Computed values

In2Ga2Se3Te in Pm, two-dimensional (2D) nanosheet, 1 layer | r2SCAN+D3(BJ) | ⟨dNN⟩ 2.575 Å | height difference Δz between the highest and lowest atoms 5.229 Å | lattice constant a 3.967 Å | lattice parameter b 6.849 Å
RhZnSb in F-43m, (110) surface plane, 8.6 Å film | PBEsol | surface energy per unit area 1.07 J/m²
Cs2RbScAt6 in Fm-3m | HSE06 | computed maximum bandgap in the neighbourhood of the Fermi energy 3.204 eV | computed occupied-unoccupied gap 3.204 eV
ScFeC2 in P4/nmm, (100) surface, 9.9 Å film | HSE06 | computed Eg 0.00 eV
AuSn3Sb in P21/c, (010) surface plane, 8.9 Å film | HSE06 | vacuum work function 4.22 eV
V3Cr5 in Im-3m, neutral Cr vacancy (Vac_Cr) (next to 2 Cr and 6 V), 32-atom cell | r2SCAN | average outward displacement of the defect's nearest neighbors -0.057 Å | largest host-atom relaxation distance 0.071 Å
SrZn3Ga2 in P6/mmm, neutral Zn on the Ga site (Zn_Ga), 36-atom cell, from the pure elements | MACE-MPA-0 (machine-learned potential) | E_f -0.03 eV
HgGe2S2 in R-3m, (11-20) surface plane, 3.6 Å film | r2SCAN | ⟨dNN⟩ 2.474 Å | film thickness t from the outermost nuclear positions 1.609 Å | minimum atomic pair distance r_min 2.237 Å
W3Mo2 in R-3m, (0001) surface plane, 4.5 Å film | r2SCAN | surface energy per unit area 3.63 J/m²
Ti2Ir3Sn2 in R3m | PBEsol | formation enthalpy -0.59 eV/atom
Al5PSb4 in Cm, As-for-P substitution (As_P), 1 in 5 | r2SCAN | computed maximum bandgap in the neighbourhood of the Fermi energy 1.107 eV | computed occupied-unoccupied gap 1.107 eV
CuSe2Cl in P21/c, two-dimensional (2D) nanosheet, 3 layers | rVV10 | harmonic mean of the directional hole effective masses 0.931 m0
Hg2AsCl2 in C2/m | HSEsol | computed maximum bandgap in the neighbourhood of the Fermi energy 2.133 eV | computed occupied-unoccupied gap 2.133 eV
chalcopyrite CdGeAs2, Mo-for-Cd substitution (Mo_Cd), 1 in 8 | HSE06 (remark: doubtful: it includes the strain energy of another functional's geometry) | ΔE_sub 2.27 eV
Mg5Y, (101) slab, about 13 Å thick ({301} on the underlying tetragonal axes), with Ca for the outermost Mg | HSE06 | N(E) within ~0.2 eV of EF 0.648 states/eV per atom
Ti4Co5Cu in P4/mmm, (110) surface plane, 8.4 Å film | PBEsol | vacuum work function 4.43 eV